r2SCAN+rVV10 predicts that a neutral Sb atom on Si's site in Si(001)-(2×1):H (A_cell = 2.36 nm²) (remark: a state is metallic, and so sensitive to the k-mesh) has a Hirshfeld charge of the Sb atom (in the ninth atomic layer) of 0.14 e.